{"formula": "PtCd2", "sg": "Fm-3m", "xc": "HISS", "remark": "doubtful", "density of states within about 0.4 eV of the Fermi level [states/eV per atom]": 0.291}